Computed values

* Ca3La3Sn4 in Amm2, Y substituting for La (site 1 of 2), 1 in 9: r2SCAN+D3(BJ)+SOC (remark: doubtful: it includes the strain energy of another functional's geometry) substitution energy 0.28 eV
* Cs4KCuO2Se in P4/mmm, Br substituting for Se, 1 in 4: mBEEF (remark: doubtful: it includes the strain energy of another functional's geometry) substitution energy 0.08 eV
* AlGa7Se4Te4 in #156, Pb-on-Ga substitution (Pb_Ga) (site 5 of 7), 1 out of 21: optB86b-vdW (remark: doubtful: it includes the strain energy of another functional's geometry) substitution energy 1.50 eV
* SeTa2 in #129, Au-on-Ta substitution (Au_Ta) (14-fold site), 1 out of 16: r2SCAN (remark: doubtful: it includes the strain energy of another functional's geometry) substitution energy 1.25 eV
* Al8CuTi2W in #38, Hg-on-Al substitution (Hg_Al) (next to 6 Al, 2 Cu, 2 Ti and 2 W), 1 out of 24: r2SCAN+SOC (remark: doubtful: it includes the strain energy of another functional's geometry) substitution energy 0.78 eV
* S7Sn3TeTi in #156, Se-on-S substitution (Se_S) (site 2 of 7), 1 out of 21: r2SCAN+D3(BJ) substitution energy 0.27 eV
* CrCsP2S7 in #5, As-on-S substitution (As_S) (site 1 of 4), 1 out of 28: MACE-MPA-0 (machine-learned potential) substitution energy 0.84 eV
* AgCuNiSn in #40, Pd-on-Cu substitution (Pd_Cu), 1 out of 8: HSE06 substitution energy -0.99 eV
* Au2K3P2Rb in #6, Ba-on-K substitution (Ba_K) (site 2 of 3), 1 out of 12: PET-MAD-S 1.6 (machine-learned potential) substitution energy -0.70 eV
* CuGeLa3S7 in #173, P-on-S substitution (P_S) (site 2 of 3), 1 out of 14: HSE06 (remark: doubtful: it includes the strain energy of another functional's geometry) substitution energy 2.88 eV
* Pb2SnS2Se in Pm, As substituting for S (site 4 of 4), 1 in 8: HSE06 substitution energy 1.38 eV
* tetragonal yttrium dicarbide in #139, N-on-C substitution (N_C), 1 out of 16: PBEsol substitution energy -1.38 eV